Relaxed structures from a DFT study of these cases:
- tetrakis(dimethylamido)hafnium adsorbed on a full inhibitor layer of 1-octanethiol (bound by OctSH + OH* → C8H17S* + H2O; 4.2 per nm²) on amorphous HfO2 with 6.7 OH per nm²
- the reaction [C8H17S]* + Hf(NMe2)4 → NMe2* + [C8H17S]Hf(NMe2)3 (Hf(NMe2)4 = tetrakis(dimethylamido)hafnium) at a full inhibitor layer of 1-octanethiol (bound by OctSH + OH* → C8H17S* + H2O; 4.2 per nm²) on amorphous HfO2 with 6.7 OH per nm²
- the reaction Hf(NMe2)4 → HfC8H24N4(H)* (in which the surface's O-H bond parts, with what it took from the surface in brackets; Hf(NMe2)4 = tetrakis(dimethylamido)hafnium) at a full inhibitor layer of 1-octanethiol (bound by OctSH + OH* → C8H17S* + H2O; 4.2 per nm²) on amorphous HfO2 with 6.7 OH per nm²
- the reaction O-H* + Hf(NMe2)4 → O-Hf(NMe2)3* + HNMe2 (Hf(NMe2)4 = tetrakis(dimethylamido)hafnium) at a full inhibitor layer of 1-octanethiol (bound by OctSH + OH* → C8H17S* + H2O; 4.2 per nm²) on amorphous HfO2 with 6.7 OH per nm²
- tetrakis(dimethylamido)hafnium adsorbed on a full inhibitor layer of 1-octanethiol (bound by OctSH + OH* → C8H17S* + H2O; 4.2 per nm²), less one molecule per cell, on amorphous HfO2 with 6.7 OH per nm²
- the reaction Hf(NMe2)4 → HfC8H24N4(H)* (in which the surface's O-H bond parts, with what it took from the surface in brackets; Hf(NMe2)4 = tetrakis(dimethylamido)hafnium) at a full inhibitor layer of 1-octanethiol (bound by OctSH + OH* → C8H17S* + H2O; 4.2 per nm²), less one molecule per cell, on amorphous HfO2 with 6.7 OH per nm²
- the reaction [C8H17S]* + Hf(NMe2)4 → NMe2* + [C8H17S]Hf(NMe2)3 (Hf(NMe2)4 = tetrakis(dimethylamido)hafnium) at a full inhibitor layer of 1-octanethiol (bound by OctSH + OH* → C8H17S* + H2O; 4.2 per nm²), less one molecule per cell, on amorphous HfO2 with 6.7 OH per nm²
- the reaction O-H* + Hf(NMe2)4 → O-Hf(NMe2)3* + HNMe2 (Hf(NMe2)4 = tetrakis(dimethylamido)hafnium) at a full inhibitor layer of 1-octanethiol (bound by OctSH + OH* → C8H17S* + H2O; 4.2 per nm²), less one molecule per cell, on amorphous HfO2 with 6.7 OH per nm²

They can include metastable forms and reference structures, such as a clean host or a free molecule. Learned potentials proposed many of the starting structures, and made any amorphous part.

A slab (C48H118Hf29N4O58S5), relaxed in r2SCAN+rVV10 with the first 49 atoms held:
262
Lattice="11.0452 0 0 -0.3012 10.8186 0 0 0 40" pbc="T T F"
H 3.936 6.808 6
O 4.147 7.473 6.655
H 0.503 1.544 7.021
H 2.618 3.776 7.005
O 1.034 0.885 7.479
O 1.971 3.436 7.627
H 6.892 8.544 7.691
O 1.544 9.102 7.87
O 9.528 8.735 8.066
Hf 3.057 7.979 8.209
H 4.377 10.627 8.22
O 2.018 6.307 8.3
O 4.565 9.685 8.312
O 6.901 8.257 8.61
Hf -0.088 9.996 8.559
O 10.165 4.413 8.75
Hf 2.333 1.742 8.914
O 4.261 1.958 8.916
Hf 1.026 4.792 8.981
H 6.879 6.044 8.958
O 9.872 0.572 9.287
O 6.962 5.309 9.578
O 7.571 2.533 9.751
Hf 8.725 8.243 9.782
O 1.72 0.124 9.932
Hf 5.617 9.168 10.042
O 1.548 3.061 10.13
Hf 8.717 4.309 10.109
O 3.958 7.954 10.117
Hf 5.618 2.347 10.356
O 9.403 6.454 10.389
O 10.53 9.066 10.431
O 5.564 0.263 10.567
Hf 8.797 1.012 10.78
O 7.66 9.826 10.836
O 0.983 5.385 10.872
O 5.046 4.194 10.951
O 6.887 7.56 10.973
O 9.74 2.813 11.216
Hf 6.206 5.764 11.69
O 1.466 8.172 11.661
Hf 0.733 10.249 11.7
Hf -0.152 6.857 11.828
Hf 0.517 3.438 11.92
O 7.726 4.499 11.956
O 4.279 2.079 12.061
O 6.846 1.814 12.203
Hf 3.387 7.977 12.179
O 5.192 9.052 12.168
O 9.957 0.169 12.265
O 0.983 1.477 12.33
O 4.176 6.111 12.332
O 10.289 5.018 12.584
O 2.815 10.178 12.555
Hf 5.135 0.295 12.661
Hf 4.023 4.013 12.728
Hf 7.375 8.695 12.743
O 9.394 8.085 12.761
O 2.108 3.858 13.183
O 6.735 6.871 13.469
O 6.669 10.453 13.5
Hf 7.452 3.123 13.618
O 5.719 4.221 13.672
O 0.443 9.891 13.707
O 0.373 6.844 13.889
Hf 10.808 1.068 13.991
O 8.872 1.75 14.249
O -0.047 3.146 14.242
O 2.989 8.082 14.22
O 4.405 0.203 14.59
Hf 10.228 5.126 14.569
Hf 10.154 8.591 14.725
Hf 2.234 10.089 14.743
O 8.261 4.71 14.811
O 7.948 8.748 14.817
O 1.614 1.194 15.046
H 5.708 4.958 15.026
Hf 7.945 0.137 15.126
O 6.574 1.88 15.09
O 3.172 5.151 15.133
Hf 1.871 3.356 15.221
Hf 7.471 6.666 15.365
Hf 1.895 6.808 15.373
O 9.644 10.521 15.374
O 9.475 6.815 15.587
O 3.876 2.871 15.653
O 0.736 5.045 15.82
O 0.906 8.581 15.832
O 5.831 5.441 15.917
Hf 5.019 1.34 16.187
O 6.4 10.772 16.74
Hf 4.163 4.82 16.965
H 6.318 9.868 17.133
S 3.297 10.145 17.127
O 2.909 6.588 17.151
H 9.334 8.422 17.479
S 6.964 7.763 17.609
H 7.767 2.369 17.668
S 2.248 3.24 17.795
H 3.158 7.194 17.866
H 1.113 10.137 18.084
S 5.436 2.753 18.285
C 8.592 8.319 18.274
C 2.095 10.398 18.486
C 7.243 2.605 18.598
H 0.154 4.079 18.623
H 2.406 0.644 18.728
H 8.441 9.31 18.714
H 7.598 3.579 18.944
H 9.072 6.326 18.886
C 1.161 4.017 19.041
H 1.527 5.028 19.227
S 4.41 5.896 19.241
H 0.171 7.479 19.162
H 7.095 0.578 19.289
H 9.548 1.099 19.281
C 9.069 7.331 19.326
H 6.756 5.439 19.351
H 2.35 8.485 19.445
H 4.586 9.572 19.478
C 7.461 1.54 19.663
C 2.451 9.548 19.692
C 10.439 7.612 19.927
C 8.909 1.411 20.119
H 0.883 2.146 20.051
C 6.001 5.704 20.092
H 8.327 7.301 20.132
H 3.329 2.844 20.235
C 1.202 3.163 20.305
H 10.504 8.657 20.256
C 3.842 9.797 20.253
H 9.281 2.394 20.438
H 6.256 6.713 20.428
H 4.261 0.043 20.497
H 6.837 1.785 20.53
H 1.701 9.747 20.469
H 10.529 5.646 20.79
H 5.741 3.746 20.937
H 8.442 10.242 20.945
C 2.571 3.121 20.976
H 0.453 3.55 21.008
H 1.803 6.56 20.996
H 0.124 0.097 21.06
H 8.156 4.436 21.14
C 10.695 6.683 21.111
H 3.976 7.882 21.201
H 6.257 8.916 21.178
C 9.053 0.424 21.275
H 2.843 4.128 21.309
C 6.029 4.749 21.266
C 4.133 8.933 21.47
C 1.03 6.801 21.738
H 2.374 1.14 21.786
C 10.459 0.362 21.854
C 7.416 4.726 21.899
H 9.934 6.874 21.88
H 5.283 5.051 22.01
H 1.211 7.843 22.029
C 5.547 9.111 21.994
H 8.35 0.705 22.071
H 4.761 1.823 22.059
C 2.637 2.144 22.141
H 10.753 1.362 22.193
H 7.694 5.742 22.209
H 3.416 9.155 22.271
H 5.706 10.159 22.283
H 1.03 4.857 22.671
H 10.047 9.186 22.659
C 4.006 2.099 22.808
H 7.187 2.784 22.784
H 3.344 5.805 22.824
H 7.984 8.186 22.84
H 1.38 9.973 22.837
H 1.877 2.406 22.891
H 9.621 3.376 22.864
H 5.713 7.158 22.886
C 1.208 5.902 22.955
C 10.298 10.196 23.006
H 4.277 3.106 23.147
C 7.523 3.784 23.087
C 5.872 8.206 23.174
H 3.904 0.111 23.643
C 2.587 6.015 23.589
C 0.644 10.181 23.622
C 8.93 3.682 23.661
H 0.439 6.134 23.705
C 7.297 8.388 23.671
H 9.561 10.438 23.783
H 6.826 4.105 23.872
H 2.761 7.052 23.902
H 7.449 9.442 23.934
H 1.189 0.359 23.999
H 6.233 0.98 23.987
C 4.091 1.136 23.987
H 9.272 4.672 23.99
H 5.164 8.4 23.99
H 0.521 8.161 24.388
H 8.62 1.724 24.484
H 0.04 2.194 24.493
H 2.579 4.039 24.477
H 7.494 6.451 24.63
C 5.433 1.19 24.707
H 3.288 1.362 24.702
C 0.788 9.161 24.737
C 9.024 2.691 24.813
C 2.764 5.076 24.771
C 7.657 7.508 24.859
H 5.611 2.214 25.058
H 8.705 7.63 25.144
H 1.815 9.118 25.111
H 3.77 5.128 25.195
C 10.44 2.477 25.333
H 5.097 10.008 25.536
H 8.376 3.02 25.636
H 2.055 5.312 25.571
H 0.136 9.4 25.581
H 10.843 3.422 25.717
H 7.044 7.755 25.73
C 5.532 0.219 25.874
H 10.057 0.471 26.05
H 4.211 7.856 26.118
H 10.418 5.78 26.198
H 6.504 0.282 26.369
C 10.5 1.402 26.411
H 3.605 2.694 26.499
H 0.595 7.021 26.516
H 4.761 0.421 26.623
H 0.48 1.184 26.719
H 1.922 3.022 26.944
C -0.157 6.386 26.99
H 4.946 6.49 26.971
C 4.454 7.455 27.115
H 9.942 1.706 27.301
C 2.921 2.849 27.347
H 2.346 9.113 27.313
H 10.102 7.041 27.399
H 5.181 8.144 27.571
H 2.903 1.908 27.922
H 5.417 3.685 27.877
N 3.274 7.306 27.93
H 9.982 4.075 27.978
N 0.444 5.56 28.013
N 3.337 3.966 28.158
C 2.636 8.573 28.226
C 4.675 3.785 28.684
C 10.5 4.741 28.684
Hf 2.365 5.664 28.696
H 1.718 8.42 28.811
H 3.289 9.238 28.811
H 9.732 5.351 29.184
H 4.751 2.884 29.313
H 4.971 4.64 29.303
H -0.078 4.109 29.447
N 2.402 5.708 30.741
H 2.047 3.64 30.874
H 2.82 7.751 30.989
C 2.173 4.511 31.524
C 2.609 6.862 31.587
H 3.02 4.298 32.194
H 1.274 4.594 32.153
H 1.728 7.078 32.212
H 3.459 6.714 32.27

A slab (C48H118Hf29N4O58S5), relaxed in r2SCAN+rVV10 with the first 49 atoms held:
262
Lattice="11.0452 0 0 -0.3012 10.8186 0 0 0 40" pbc="T T F"
H 3.936 6.808 6
O 4.147 7.473 6.655
H 0.503 1.544 7.021
H 2.618 3.776 7.005
O 1.034 0.885 7.479
O 1.971 3.436 7.627
H 6.892 8.544 7.691
O 1.544 9.102 7.87
O 9.528 8.735 8.066
Hf 3.057 7.979 8.209
H 4.377 10.627 8.22
O 2.018 6.307 8.3
O 4.565 9.685 8.312
O 6.901 8.257 8.61
Hf -0.088 9.996 8.559
O 10.165 4.413 8.75
Hf 2.333 1.742 8.914
O 4.261 1.958 8.916
Hf 1.026 4.792 8.981
H 6.879 6.044 8.958
O 9.872 0.572 9.287
O 6.962 5.309 9.578
O 7.571 2.533 9.751
Hf 8.725 8.243 9.782
O 1.72 0.124 9.932
Hf 5.617 9.168 10.042
O 1.548 3.061 10.13
Hf 8.717 4.309 10.109
O 3.958 7.954 10.117
Hf 5.618 2.347 10.356
O 9.403 6.454 10.389
O 10.53 9.066 10.431
O 5.564 0.263 10.567
Hf 8.797 1.012 10.78
O 7.66 9.826 10.836
O 0.983 5.385 10.872
O 5.046 4.194 10.951
O 6.887 7.56 10.973
O 9.74 2.813 11.216
Hf 6.206 5.764 11.69
O 1.466 8.172 11.661
Hf 0.733 10.249 11.7
Hf -0.152 6.857 11.828
Hf 0.517 3.438 11.92
O 7.726 4.499 11.956
O 4.279 2.079 12.061
O 6.846 1.814 12.203
Hf 3.387 7.977 12.179
O 5.192 9.052 12.168
O 9.954 0.169 12.267
O 0.981 1.476 12.329
O 4.174 6.11 12.329
O 10.29 5.018 12.584
O 2.815 10.179 12.555
Hf 5.137 0.296 12.662
Hf 4.022 4.014 12.727
Hf 7.375 8.696 12.741
O 9.395 8.085 12.76
O 2.108 3.851 13.188
O 6.736 6.871 13.467
O 6.669 10.453 13.499
Hf 7.451 3.124 13.618
O 5.718 4.221 13.672
O 0.443 9.892 13.707
O 0.374 6.843 13.887
Hf 10.807 1.069 13.991
O -0.048 3.146 14.244
O 2.99 8.082 14.218
O 8.872 1.751 14.251
O 4.406 0.208 14.59
Hf 10.227 5.125 14.57
Hf 10.154 8.593 14.724
Hf 2.235 10.092 14.742
O 8.26 4.711 14.811
O 7.949 8.748 14.815
O 1.613 1.194 15.048
H 5.706 4.961 15.026
Hf 7.945 0.138 15.126
O 6.572 1.88 15.088
O 3.17 5.149 15.133
Hf 1.87 3.357 15.227
Hf 7.472 6.669 15.364
Hf 1.894 6.81 15.37
O 9.644 10.521 15.374
O 9.476 6.815 15.585
O 3.875 2.874 15.668
O 0.735 5.045 15.822
O 0.905 8.58 15.83
O 5.829 5.446 15.915
Hf 5.021 1.341 16.191
O 6.402 10.773 16.741
Hf 4.163 4.823 16.964
O 2.906 6.591 17.146
H 6.323 9.87 17.135
S 3.298 10.145 17.123
H 9.342 8.418 17.464
S 6.969 7.772 17.605
H 7.794 2.352 17.675
S 2.255 3.241 17.811
H 3.158 7.203 17.855
H 1.117 10.136 18.091
S 5.464 2.753 18.285
C 8.602 8.321 18.263
C 2.1 10.406 18.485
C 7.271 2.596 18.604
H 2.409 0.654 18.716
H 0.169 4.064 18.676
H 8.46 9.314 18.701
H 7.629 3.571 18.943
H 9.092 6.328 18.872
C 1.183 4.008 19.077
S 4.405 5.905 19.236
H 0.185 7.496 19.152
H 7.123 0.571 19.308
H 9.577 1.089 19.303
H 1.546 5.022 19.257
H 6.749 5.438 19.306
C 9.083 7.333 19.313
H 2.359 8.503 19.464
H 4.599 9.569 19.457
C 7.489 1.536 19.677
C 2.467 9.569 19.697
C 10.451 7.624 19.915
C 8.938 1.41 20.138
H 0.927 2.139 20.1
C 6.009 5.716 20.057
H 8.341 7.299 20.118
H 10.506 8.67 20.242
C 3.867 9.815 20.236
H 3.371 2.839 20.256
C 1.245 3.159 20.345
H 9.31 2.396 20.447
H 6.276 6.726 20.378
H 4.3 0.063 20.462
H 6.863 1.787 20.542
H 1.729 9.781 20.481
H 10.56 5.661 20.787
H 5.772 3.765 20.925
C 2.621 3.126 21.002
H 1.821 6.6 20.995
H 8.465 10.249 20.987
H 0.151 0.079 21.11
H 0.502 3.547 21.053
H 8.184 4.494 21.07
C 10.713 6.702 21.103
H 6.277 8.857 21.136
C 6.057 4.773 21.238
H 3.962 7.916 21.218
C 9.08 0.434 21.306
H 2.896 4.14 21.315
C 4.159 8.966 21.463
C 1.044 6.842 21.732
C 7.455 4.771 21.844
C 10.484 0.37 21.893
H 2.429 1.162 21.861
H 9.947 6.89 21.868
H 4.825 1.834 22.029
H 5.322 5.078 21.992
H 1.212 7.889 22.011
C 5.588 9.102 21.958
H 8.377 0.726 22.097
H 7.722 5.793 22.145
H 10.787 1.375 22.212
C 2.711 2.171 22.186
H 5.793 10.149 22.216
H 3.466 9.228 22.274
H 7.288 2.83 22.741
H 9.701 3.458 22.748
H 1.073 4.911 22.697
H 10.041 9.216 22.748
C 4.105 2.133 22.802
H 3.371 5.889 22.848
H 8.001 8.123 22.83
H 5.688 7.164 22.888
H 1.387 9.948 22.946
H 1.979 2.457 22.954
C 7.608 3.837 23.029
C 1.231 5.964 22.963
H 4.394 3.149 23.1
C 10.305 10.231 23.072
C 5.887 8.211 23.155
C 9.032 3.78 23.558
C 2.605 6.12 23.598
H 3.963 0.185 23.73
H 0.455 6.198 23.704
C 7.315 8.346 23.657
C 0.643 10.209 23.708
H 6.363 0.873 23.764
H 6.926 4.149 23.832
H 9.364 4.789 23.834
H 9.565 10.503 23.836
H 2.761 7.172 23.868
H 7.502 9.393 23.924
H 1.208 0.397 24.046
C 4.255 1.207 24.005
H 5.186 8.449 23.965
H 0.192 2.326 24.336
H 8.802 1.855 24.492
C 5.678 1.204 24.554
H 2.677 4.182 24.577
H 7.452 6.397 24.599
H 0.523 8.216 24.559
C 9.202 2.846 24.747
H 3.56 1.519 24.798
H 5.971 2.232 24.785
C 2.796 5.242 24.825
C 7.631 7.448 24.844
C 0.745 9.238 24.875
C 10.653 2.705 25.183
H 8.673 7.546 25.159
H 3.788 5.372 25.264
H 1.746 9.243 25.31
H 0.018 3.695 25.408
H 8.595 3.208 25.588
H 2.06 5.48 25.599
H 5.352 10.106 25.566
H 6.999 7.697 25.701
H 0.038 9.5 25.666
C 5.866 0.335 25.786
H 5.271 3.793 26.047
H 4.55 8.104 26.127
H 6.891 0.393 26.164
H 10.413 0.792 26.167
C 10.828 1.781 26.378
H 5.196 0.645 26.592
H 0.836 1.649 26.641
H 2.958 7.492 26.589
H 5.967 5.196 26.878
C 3.807 8.09 26.938
C 5.538 4.203 27.033
H 0.008 5.353 27.095
H 3.449 9.123 27.072
H 3.407 2.525 27.231
H 10.31 2.174 27.257
H 6.324 3.551 27.447
H 1.015 4.054 27.748
H 0.369 7.652 27.846
N 4.393 4.28 27.906
C 0.518 4.992 28.004
H 6.256 8.459 28.013
C 3.799 2.984 28.154
N 4.352 7.548 28.165
N 1.465 5.96 28.501
H 4.52 2.278 28.594
H 10.777 4.767 28.742
C 5.405 8.374 28.707
Hf 3.479 5.841 28.829
C 0.836 7.241 28.756
H 2.961 3.064 28.859
H 5.055 9.398 28.908
H 1.571 7.976 29.103
H 0.05 7.17 29.523
H 5.775 7.954 29.644
H 5.736 4.744 30.533
N 3.883 5.688 30.818
C 5.096 5.098 31.345
H 2.092 6.575 31.465
H 5.673 5.821 31.94
C 3.007 6.142 31.877
H 4.881 4.239 32
H 2.712 5.318 32.544
H 3.489 6.908 32.503

A slab (C48H118Hf29N4O58S5), relaxed in r2SCAN+rVV10 with the first 49 atoms held:
262
Lattice="11.0452 0 0 -0.3012 10.8186 0 0 0 40" pbc="T T F"
H 3.936 6.808 6
O 4.147 7.473 6.655
H 0.503 1.544 7.021
H 2.618 3.776 7.005
O 1.034 0.885 7.479
O 1.971 3.436 7.627
H 6.892 8.544 7.691
O 1.544 9.102 7.87
O 9.528 8.735 8.066
Hf 3.057 7.979 8.209
H 4.377 10.627 8.22
O 2.018 6.307 8.3
O 4.565 9.685 8.312
O 6.901 8.257 8.61
Hf -0.088 9.996 8.559
O 10.165 4.413 8.75
Hf 2.333 1.742 8.914
O 4.261 1.958 8.916
Hf 1.026 4.792 8.981
H 6.879 6.044 8.958
O 9.872 0.572 9.287
O 6.962 5.309 9.578
O 7.571 2.533 9.751
Hf 8.725 8.243 9.782
O 1.72 0.124 9.932
Hf 5.617 9.168 10.042
O 1.548 3.061 10.13
Hf 8.717 4.309 10.109
O 3.958 7.954 10.117
Hf 5.618 2.347 10.356
O 9.403 6.454 10.389
O 10.53 9.066 10.431
O 5.564 0.263 10.567
Hf 8.797 1.012 10.78
O 7.66 9.826 10.836
O 0.983 5.385 10.872
O 5.046 4.194 10.951
O 6.887 7.56 10.973
O 9.74 2.813 11.216
Hf 6.206 5.764 11.69
O 1.466 8.172 11.661
Hf 0.733 10.249 11.7
Hf -0.152 6.857 11.828
Hf 0.517 3.438 11.92
O 7.726 4.499 11.956
O 4.279 2.079 12.061
O 6.846 1.814 12.203
Hf 3.387 7.977 12.179
O 5.192 9.052 12.168
O 9.957 0.169 12.264
O 0.983 1.476 12.33
O 4.175 6.11 12.33
O 10.29 5.018 12.583
O 2.815 10.178 12.555
Hf 5.135 0.295 12.661
Hf 4.022 4.014 12.727
Hf 7.374 8.695 12.743
O 9.394 8.085 12.76
O 2.108 3.858 13.184
O 6.734 6.871 13.468
O 6.669 10.453 13.499
Hf 7.451 3.123 13.618
O 5.718 4.221 13.672
O 0.444 9.891 13.707
O 0.373 6.844 13.889
Hf 10.808 1.068 13.991
O 8.872 1.75 14.248
O -0.047 3.146 14.241
O 2.988 8.081 14.22
O 4.404 0.204 14.591
Hf 10.227 5.125 14.569
Hf 10.153 8.592 14.724
Hf 2.233 10.088 14.745
O 8.26 4.71 14.811
O 7.948 8.748 14.816
O 1.614 1.194 15.047
H 5.705 4.958 15.028
Hf 7.945 0.137 15.125
O 6.573 1.88 15.09
O 3.17 5.151 15.136
Hf 1.871 3.356 15.223
Hf 7.47 6.666 15.365
Hf 1.893 6.808 15.373
O 9.643 10.521 15.372
O 9.474 6.815 15.585
O 3.875 2.872 15.658
O 0.734 5.045 15.821
O 0.905 8.581 15.831
O 5.829 5.441 15.918
Hf 5.019 1.339 16.188
O 6.4 10.772 16.739
Hf 4.161 4.82 16.967
H 6.32 9.869 17.134
S 3.299 10.144 17.131
O 2.902 6.587 17.154
H 9.331 8.437 17.46
S 6.965 7.765 17.607
H 7.765 2.368 17.685
S 2.245 3.239 17.797
H 3.152 7.198 17.864
H 1.118 10.147 18.098
S 5.429 2.748 18.29
C 8.599 8.314 18.262
C 2.104 10.404 18.495
C 7.234 2.594 18.614
H 0.147 4.073 18.62
H 2.421 0.65 18.735
H 8.45 9.295 18.723
H 9.121 6.314 18.819
H 7.586 3.564 18.973
C 1.152 4.009 19.043
H 1.517 5.02 19.234
S 4.411 5.898 19.242
H 0.196 7.489 19.151
H 7.09 0.557 19.28
H 9.539 1.101 19.3
H 6.759 5.445 19.345
C 9.093 7.307 19.287
H 2.361 8.491 19.455
H 4.596 9.582 19.501
C 7.445 1.517 19.669
C 2.459 9.555 19.702
C 10.452 7.604 19.906
H 0.874 2.134 20.047
C 8.89 1.395 20.138
C 6.005 5.707 20.088
H 8.348 7.24 20.087
H 3.317 2.831 20.241
H 10.496 8.647 20.244
C 1.189 3.152 20.304
C 3.847 9.804 20.271
H 6.258 6.716 20.426
H 4.263 0.05 20.52
H 6.811 1.748 20.532
H 9.249 2.377 20.473
H 1.705 9.751 20.476
H 10.553 5.634 20.758
H 5.763 3.743 20.928
H 8.445 10.211 20.933
C 2.557 3.113 20.978
H 0.438 3.536 21.006
H 1.816 6.566 20.994
H 0.115 0.109 21.083
H 8.173 4.483 21.134
C 10.706 6.67 21.087
H 3.976 7.885 21.21
H 6.258 8.931 21.234
C 9.036 0.393 21.28
H 2.829 4.122 21.304
C 6.038 4.749 21.26
C 4.127 8.936 21.488
C 1.033 6.797 21.728
H 2.366 1.137 21.804
H 9.935 6.85 21.848
C 10.436 0.346 21.873
C 7.424 4.74 21.897
H 5.288 5.041 22.003
H 1.202 7.839 22.026
C 5.531 9.111 22.039
H 8.319 0.65 22.072
H 4.75 1.848 22.078
H 10.707 1.345 22.236
C 2.622 2.146 22.152
H 7.68 5.755 22.23
H 3.396 9.15 22.279
H 5.681 10.155 22.349
H 10.057 9.152 22.637
H 7.247 2.773 22.733
H 1.038 4.851 22.655
C 3.99 2.117 22.823
H 3.343 5.798 22.843
H 1.858 2.409 22.896
H 9.661 3.441 22.856
C 1.204 5.896 22.944
H 5.694 7.143 22.894
H 7.958 8.191 22.945
H 1.369 9.975 22.869
C 10.281 10.161 23.008
C 7.548 3.775 23.063
H 4.248 3.128 23.16
C 5.833 8.185 23.209
C 2.575 6.018 23.595
C 0.617 10.162 23.644
H 3.913 0.129 23.661
C 8.95 3.704 23.652
H 0.424 6.12 23.685
H 6.832 4.055 23.847
C 7.24 8.367 23.756
H 9.527 10.369 23.778
H 2.744 7.058 23.897
H 1.14 0.341 24.037
H 6.232 1.058 23.996
C 4.085 1.158 24.004
H 9.256 4.696 24.009
H 5.099 8.353 24.008
H 7.375 9.415 24.05
H 8.702 1.715 24.421
H 0.52 8.131 24.383
H 0.104 2.277 24.485
H 2.555 4.055 24.512
C 5.428 1.233 24.721
H 3.281 1.374 24.72
H 7.428 6.406 24.667
C 9.064 2.688 24.78
C 2.734 5.097 24.793
C 0.76 9.131 24.75
C 7.561 7.459 24.934
H 5.58 2.255 25.09
H 1.779 9.103 25.147
H 3.734 5.157 25.231
C 10.478 2.514 25.32
H 8.592 7.59 25.272
H 5.18 10.035 25.506
H 8.391 2.973 25.6
H 2.014 5.346 25.579
H 0.085 9.347 25.583
H 10.84 3.463 25.735
H 6.903 7.67 25.781
C 5.556 0.244 25.869
H 10.16 0.476 25.976
H 10.296 5.739 26.208
H 3.957 8.084 26.194
H 6.515 0.346 26.383
C 10.558 1.415 26.371
H 3.687 2.804 26.531
H 0.427 7.02 26.547
H 4.763 0.391 26.607
H 0.538 1.228 26.696
H 1.986 2.985 26.989
C 10.744 6.35 27.009
H 4.706 6.682 26.974
C 4.208 7.635 27.169
H 9.969 1.672 27.255
C 3.001 2.921 27.384
H 9.932 6.968 27.426
H 2.106 9.258 27.416
H 4.936 8.306 27.652
H 5.408 4.076 27.814
H 9.946 3.974 27.934
H 3.079 2.002 27.988
N 0.328 5.531 28.021
N 3.032 7.438 27.982
N 3.313 4.098 28.153
C 2.376 8.685 28.315
C 4.679 4.093 28.64
C 10.415 4.653 28.662
Hf 2.237 5.719 28.718
H 1.444 8.501 28.866
H 3.008 9.333 28.941
H 4.883 4.99 29.239
H 9.606 5.215 29.154
H 4.885 3.222 29.281
H 10.899 4.034 29.424
N 2.223 5.7 30.763
H 2.354 3.606 30.871
H 2.144 7.783 31.046
C 2.261 4.473 31.531
C 2.146 6.858 31.627
H 1.352 4.34 32.137
H 3.116 4.455 32.225
H 1.235 6.849 32.245
H 3.003 6.907 32.317
